| compound | symmetry | system | theory | remark | highest-frequency Γ mode without LO–TO splitting [cm⁻¹] | measured |
|---|---|---|---|---|---|---|
| rutile GeO2 | P42/mnm | -0.5% uniaxial strain along [100] | DFT-PBEsol | without LO-TO splitting | 820 | unstrained GeO2 (rutile, P42/mnm): highest zone-centre phonon 870 cm⁻¹ (B2g Raman) |
| Pd5Pt | C2/m, monoclinic | - | MACE-MPA-0 (machine-learned potential) | without LO-TO splitting | 207 | - |
| AlZr3P | Cmcm, orthorhombic | - | DFT-r2SCAN | without LO-TO splitting | 446 | - |
| Ga2AgMn | P4/mmm, tetragonal | - | MACE-MPA-0 (machine-learned potential) | without LO-TO splitting | 194 | - |
| Al4Cu2Ti3 | C2/m, monoclinic | - | PET-OMAD-S (machine-learned potential) | without LO-TO splitting | 414 | - |
| TiSe | P63/mmc | on the lattice of TiPo | DFT-HSE06 | without LO-TO splitting | 159 | - |
| ZnIrBa2S6 | Fm-3m, cubic | - | DFT-PBEsol | without LO-TO splitting | 414 | - |
| Y5N | R-3m, rhombohedral | - | PET-OMAD-S (machine-learned potential) | without LO-TO splitting | 384 | - |
| Ba6SiGeO2 | P4/mmm | - | SevenNet-l3i5 (machine-learned potential) | without LO-TO splitting | 254 | - |
| Ti3N | P6322, hexagonal | - | MACE-MPA-0 (machine-learned potential) | without LO-TO splitting | 517 | - |
| C34H20F4O2 | P-1, triclinic | external pressure of 6 GPa | r2SCAN+D3(BJ) | without LO-TO splitting | 3283 | - |
| L12 Pd3Ti | - | (111) in-plane biaxial strain of +2.4% | DFT (LDA) | without LO-TO splitting | 223 | - |
| Ru2Co3Ag3 | Pmm2 | - | SevenNet-l3i5 (machine-learned potential) | without LO-TO splitting | 225 | - |
| Zn3Ir2Y | P6/mmm, hexagonal | - | DFT-PBEsol | without LO-TO splitting | 275 | - |
| Fe2Te3O12 | P21/c, monoclinic | - | CHGNet 0.3.0 (machine-learned potential) | not the ground state; without LO-TO splitting | 757 | - |
| AuCo2InSn4 | P-3m1 | - | MACE-MPA-0 (machine-learned potential) | without LO-TO splitting | 206 | - |